First-principles data

Formula  Space group  Case  Functional  Remark  Result
delafossite CuRhO₂  R-3m  native rhodium interstitial (Rhᵢ)  r2SCAN with HSE06 band edges  -  (0/-) CTL above the VBM 1.65 eV; (0/-) CTL below the CBM 0.60 eV
In2AsP  P-4m2  interstitial P  hybrid DFT (HSE06)  -  (+/0) CTL above the VBM 0.75 eV; (+/0) CTL below the CBM 0.13 eV
Cu₄SiP₈  I4₁/a  sulfur on the phosphorus site (SP), Wyckoff position 16f (0.09, 0.14, 0.37)  DD-RSH-CAM  -  (+/0) CTL above the VBM 1.27 eV; (+/0) CTL below the CBM 0.51 eV; (0/-) CTL above the VBM 1.31 eV; (0/-) CTL below the CBM 0.47 eV
Zn₂GaPN₄  I-4  native gallium interstitial (Gaᵢ)  hybrid DFT (HSE06)  further charges may be stable  (3+/2+) CTL above the VBM 2.36 eV; (3+/2+) CTL below the CBM 1.52 eV; (2+/+) CTL above the VBM 2.40 eV; (2+/+) CTL below the CBM 1.48 eV; (+/-) CTL above the VBM 3.33 eV; (+/-) CTL below the CBM 0.55 eV
InAs (indium(III) arsenide)  -  molybdenum interstitial (Moᵢ)  hybrid DFT (HSE06)  further charges may be stable  (3+/2+) CTL above the VBM 0.06 eV; (3+/2+) CTL below the CBM 0.37 eV; (2+/+) CTL above the VBM 0.32 eV; (2+/+) CTL below the CBM 0.11 eV
Ca₂MgO₃  P-3m1  calcium vacancy (VCa)  hybrid DFT (HSE06)  -  (2+/+) CTL above the VBM 0.57 eV; (2+/+) CTL below the CBM 5.16 eV; (+/-) CTL above the VBM 0.58 eV; (+/-) CTL below the CBM 5.15 eV
Ba₂OSe  Pmn2₁  cobalt on the barium site (CoBa), 2a site at (0, 0.07, 0)  r2SCAN+rVV10 with HSE06 band edges  further charges may be stable  (2+/+) CTL above the VBM 0.09 eV
IrSbAs  P2₁/c  selenium on the arsenic site (SeAs)  hybrid DFT (HSE06)  further charges may be stable  (+/-) CTL above the VBM 0.82 eV; (+/-) CTL below the CBM 0.46 eV